First-principles data

K3P [Fm-3m] / GGA-PBEsol / Voigt-Reuss-Hill Poisson ratio ν_VRH 0.289